formula, symmetry, functional, shear modulus [GPa], Young's modulus [GPa]
La2Pt3Ge (lanthanum platinum germanide), "R-3m, No. 166", DFT-r2SCAN, 50, 134
CaGdAlO4, I4mm, DFT-r2SCAN, 111, 276
CuHg2InS4 (copper mercury indium sulfide), "I-4, No. 82", r2SCAN+rVV10, 19, 52
Hf-Mo-In compound Hf2MoIn, "Fm-3m, No. 225", DFT-r2SCAN, 43, 118
Hg2ZnS3 (mercury zinc sulfide), "Cc, No. 9", r2SCAN+rVV10, 19, 52
ZrNb2N (zirconium niobium nitride), "P4/nmm, No. 129", DFT-r2SCAN, 68, 182
Na7Sr8CaMn8H48, "F222, No. 22", DFT-r2SCAN, 23, 58
Sr17Cu18AuP18 (strontium copper gold phosphide), "C2, No. 5", DFT-r2SCAN, 48, 118
Ni-Pt-Cu compound Ni2PtCu, "P4/mmm, No. 123", DFT-r2SCAN, 84, 223
La-Rh-In compound LaRhIn, "P-62m, No. 189", DFT-r2SCAN, 26, 71
scheelite-type zirconium germanate, -, DFT-r2SCAN, 98, 256
Cd5TeS4, P3m1, r2SCAN+rVV10, 15, 41
Mg2ZnO3 (magnesium zinc oxide), "P-3m1, No. 164", DFT-r2SCAN, 104, 261
Pm4HgSe3 (promethium mercury selenide), "I4/mmm, No. 139", r2SCAN+rVV10, 41, 104
La2ZnO4 (lanthanum zinc oxide), "Cmce, No. 64", DFT-r2SCAN, 63, 163
Sc3TeS, "Pnma, No. 62", DFT-r2SCAN, 45, 112
Li3ScO3 (lithium scandium oxide), "R-3, No. 148", DFT-r2SCAN, 78, 189
Sc3Zn3O (scandium zinc oxide), "Fd-3m, No. 227", DFT-r2SCAN, 83, 199
ZrFe3Ge2 (zirconium iron germanide), "Pnma, No. 62", DFT-r2SCAN, 63, 165
K2AgAs (potassium silver arsenide), "Cmcm, No. 63", r2SCAN+rVV10, 13, 33
GeSiTe3, "P-31m, No. 162", r2SCAN+rVV10, 13, 34
LaMg4Pd2, P42/mnm, DFT-r2SCAN, 25, 66
Rb4CaCl6 (rubidium calcium chloride), "R-3c, No. 167", r2SCAN+rVV10, 11, 27
wolframite-type MgWO4, P2/c, r2SCAN+U, 70, 182